1. orthorhombic Pca2_1 Hf0.5Zr0.5O2 with La and Al on 3.12% and 3.12% of the cation sites and compensating V_O on 1.56% of the O sites, no applied stress, one quasirandom Hf15Zr15LaAlO63 supercell, single-domain homogeneous reversal, Pbcm-mediated, O crossing from one side of the cation planes to the other: DFT-LDA (remark: not checked against measurements) switching barrier 138.5 meV per formula unit, energy of the reversed state relative to the start, with the dopants left in place 3.8 meV per formula unit, spontaneous polarization (half the charge switched along c) 67.5 μC/cm²
2. polar orthorhombic (Pca21) ZrO2 with Ce on 12.5% of the cation sites, with the dopants clustered on neighbouring sites, stress-free, Zr28Ce4O64 cell, uniform polarization reversal with oxygen crossing the cation planes, through Pbcm: HSE06 on r2SCAN+rVV10 geometries (remark: not checked against measurements) switching barrier 165.4 meV per formula unit
3. cation-codoped polar orthorhombic Hf0.5Zr0.5O2 containing In (6.25% of cation sites) and Ta (6.25% of cation sites), stress-free boundary conditions, one quasirandom Hf14Zr14In2Ta2O64 simulation cell, whole-cell polarization switching that swaps polar and spacer layers: r²SCAN (remark: not checked against measurements; another path to the same state is lower) switching barrier 55.3 meV per formula unit
4. wurtzite-type GaN with yttrium substituted on 25% of the cation sites, fully relaxed, one Ga36Y12N48 SQS, uniform switching through the layered hexagonal (P6_3/mmc) structure: r2SCAN+rVV10 (remark: not checked against measurements) switching barrier 311.0 meV per formula unit, energy of the reversed state relative to the start, with the dopants left in place 9.7 meV per formula unit
5. polar orthorhombic (Pca21) Hf0.5Zr0.5O2 with Ga on 6.25% of the cation sites and compensating vacancies on 1.56% of the O sites, stress-free, one quasi-random Hf15Zr15Ga2O63 cell, uniform polarization reversal with oxygen crossing the cation planes, through Pbcm: r2SCAN+rVV10 (remark: not checked against measurements) switching barrier 139.6 meV per formula unit, energy of the reversed state relative to the start, with the dopants left in place 7.7 meV per formula unit, spontaneous polarization (half the charge switched along c) 71.3 μC/cm²
6. polar orthorhombic HfO2 with Si substituting for 6.25% of the cations, film orientation (001), biaxial strain -2%, one Hf30Si2O64 SQS, switching path: uniform, via tetragonal: HSE06 on r2SCAN+rVV10 geometries (remark: not checked against measurements; the tetragonal structure is distorted) switching barrier 56.0 meV per formula unit
7. wurtzite-type GaN with scandium substituted on 33.3% of the cation sites, (0001) film under -3% biaxial strain, one quasirandom Ga32Sc16N48 supercell, lowest of the unconstrained polarization-reversal paths found, 48 f.u. reversed: HSE06 on r2SCAN+rVV10 geometries (remark: not checked against measurements) switching barrier 81.6 meV per formula unit
8. polar o-ZrO2 with 3.12% of the cations replaced by Mg and 1.56% of the O sites left vacant as compensation, (111) thin film, in-plane biaxial strain +3%, one Zr31MgO63 quasirandom supercell, homogeneous ferroelectric switching along the polar/spacer layer-exchange path: HSE06 on r2SCAN+rVV10 geometries (remark: not checked against measurements; the polar phase is strongly distorted) switching barrier 12.8 meV per formula unit
9. polar o-Hf0.5Zr0.5O2 with 6.25% of the cations replaced by Sc and 1.56% of the O sites left vacant as compensation, (111)-oriented film at -1% epitaxial strain, biaxial, one Hf15Zr15Sc2O63 special quasirandom structure, uniform switching through the Pbcm phase, oxygen ions passing through the cation planes: HSE06 on r2SCAN+rVV10 geometries (remark: not checked against measurements) switching barrier 172.2 meV per formula unit
10. orthorhombic Pca2_1 Hf0.5Zr0.5O2 with Al and Sc on 6.25% and 6.25% of the cation sites and compensating V_O on 3.12% of the O sites, fully relaxed, one Hf14Zr14Al2Sc2O62 SQS, lowest unconstrained polarization switching pathway found for 32 f.u.: HSE06 on r2SCAN+rVV10 geometries (remark: not checked against measurements; a more distorted form of the stress-free polar phase is lower; its saddle is one of uniform reversal) switching barrier 41.6 meV per formula unit
11. Y-substituted polar orthorhombic ZrO2 with Y on 6.25% of cation sites, having compensating vacancies on 1.56% and uncompensated vacancies on 3.12% of its O sites, fully relaxed, one Zr30Y2O61 SQS, lowest unconstrained polarization switching pathway found for 32 f.u.: HSE06 on r2SCAN+rVV10 geometries (remark: not checked against measurements; the saddle is unconfirmed; a path that begins at a vacancy wasn't tried) switching barrier 43.2 meV per formula unit
12. polar o-HfO2 with 3.12% of the cations replaced by Ca and 1.56% of the O sites left vacant as compensation, (001)-oriented film at +2% epitaxial strain, biaxial, one Hf31CaO63 special quasirandom structure, uniform switching through the Pbcm phase, oxygen ions passing through the cation planes: r²SCAN (remark: not checked against measurements) switching barrier 185.8 meV per formula unit, energy of the reversed state relative to the start, with the dopants left in place 0.0 meV per formula unit, spontaneous polarization (half the charge switched along c) 71.1 μC/cm²
13. HfO2 (polar orthorhombic, No. 29) doped with Al on 12.5% of cation sites and F on 6.25% of anion sites, no applied stress, one quasirandom Hf28Al4O60F4 supercell, single-domain homogeneous reversal, Pbcm-mediated, O crossing from one side of the cation planes to the other: GGA-PBEsol (remark: not checked against measurements; a more distorted form of the stress-free polar phase is lower) switching barrier 151.2 meV per formula unit, energy of the reversed state relative to the start, with the dopants left in place 12.8 meV per formula unit, spontaneous polarization (half the charge switched along c) 80.8 μC/cm²
14. polar orthorhombic (Pca21) ZrO2 with Ge on 6.25% of the cation sites, with the dopants filling adjacent cation planes in turn, normal to the polar phase's b axis, stress-free, Zr30Ge2O64 cell, uniform polarization reversal with the polar and spacer layers swapping roles: HSE06 on r2SCAN+rVV10 geometries (remark: not checked against measurements; the path passes a structure below both polar states) switching barrier 5.7 meV per formula unit
15. polar orthorhombic (Pca21) ZrO2, (001) film, +3% biaxial strain, lowest-barrier unconstrained switching path found, 32 f.u.: GGA-PBEsol (remark: not checked against measurements; the path passes a structure below both polar states; its saddle is one of uniform reversal) switching barrier 8.7 meV per formula unit
16. Mg/Zr co-substituted wurtzite GaN with cation-site fractions of 4.17% Mg and 4.17% Zr, fully relaxed, one Ga44Mg2Zr2N48 SQS, uniform switching through the layered hexagonal (P6_3/mmc) structure: DFT-LDA (remark: not checked against measurements) switching barrier 408.3 meV per formula unit, energy of the reversed state relative to the start, with the dopants left in place 0.9 meV per formula unit, spontaneous polarization (half the charge switched along c) 133.1 μC/cm²
17. wurtzite-type GaN with lutetium substituted on 41.7% of the cation sites, fully relaxed, one Ga28Lu20N48 SQS, uniform switching through the layered hexagonal (P6_3/mmc) structure: r2SCAN+rVV10 (remark: not checked against measurements) switching barrier 177.1 meV per formula unit, energy of the reversed state relative to the start, with the dopants left in place -4.6 meV per formula unit, spontaneous polarization (half the charge switched along c) 106.1 μC/cm²
18. Sr/Ti co-substituted wurtzite GaN with cation-site fractions of 8.33% Sr and 8.33% Ti, fully relaxed, one Ga40Sr4Ti4N48 SQS, lowest unconstrained polarization switching pathway found for 48 f.u.: r2SCAN+rVV10 (remark: not checked against measurements; may be too low) switching barrier 87.9 meV per formula unit
19. orthorhombic Pca2_1 ZrO2 with Gd and Sc on 3.12% and 3.12% of the cation sites and compensating V_O on 1.56% of the O sites, fully relaxed, one Zr30GdScO63 SQS, lowest unconstrained polarization switching pathway found for 32 f.u.: r2SCAN+rVV10 (remark: not checked against measurements) switching barrier 27.6 meV per formula unit
20. polar orthorhombic ZrO2 with Si substituting for 6.25% of the cations, (111)-oriented film at +1% epitaxial strain, biaxial, one Zr30Si2O64 special quasirandom structure, uniform switching through the Pbcm phase, oxygen ions passing through the cation planes: r2SCAN+rVV10 (remark: not checked against measurements; the polar phase is strongly distorted) switching barrier 185.6 meV per formula unit, energy of the reversed state relative to the start, with the dopants left in place 2.7 meV per formula unit, spontaneous polarization (half the charge switched along c) 80.9 μC/cm², spontaneous polarization (normal to the film) 46.7 μC/cm²
21. wurtzite-type Al0.75Sc0.25N with gallium substituted on 8.33% of the cation sites, (0001) film under -2% biaxial strain, one quasirandom Al32Sc12Ga4N48 supercell, lowest of the unconstrained polarization-reversal paths found, 48 f.u. reversed: DFT-LDA (remark: not checked against measurements) switching barrier 89.6 meV per formula unit
22. wurtzite-type GaN with scandium substituted on 50% of the cation sites, (0001) film under -2% biaxial strain, one quasirandom Ga24Sc24N48 supercell, lowest of the unconstrained polarization-reversal paths found, 48 f.u. reversed: r²SCAN (remark: not checked against measurements) switching barrier 73.8 meV per formula unit
23. wurtzite-type GaN with scandium substituted on 25% of the cation sites, (0001) film under -3% biaxial strain, one quasirandom Ga36Sc12N48 supercell, lowest of the unconstrained polarization-reversal paths found, 48 f.u. reversed: r²SCAN (remark: not checked against measurements) switching barrier 101.9 meV per formula unit
24. cation-codoped polar orthorhombic ZrO2 containing Y (12.5% of cation sites) and Ta (12.5% of cation sites), fully relaxed, one Zr24Y4Ta4O64 SQS, lowest unconstrained polarization switching pathway found for 32 f.u.: r²SCAN (remark: not checked against measurements) switching barrier 14.6 meV per formula unit